Calculated properties

r2SCAN gives erbium incorporated on the indium sublattice in indium(III) nitride (InN) a distance from the Er atom to its nearest neighbour, N (charge 0) of 2.21 Å and a displacement of the Er atom from the lattice site (charge 0) of 0.02 Å. HSE06 gives Er substituting for C in silicon carbodiimide nitride (Si2CN4) (Aea2, orthorhombic) (remark: this charge state isn't settled) a distance from the Er atom to its nearest neighbour, N (charge -3) of 2.06 Å, a displacement of the Er atom from the lattice site (charge -3) of 1.80 Å, a distance from the Er atom to its nearest neighbour, N (charge -4) of 2.06 Å and a displacement of the Er atom from the lattice site (charge -4) of 1.86 Å.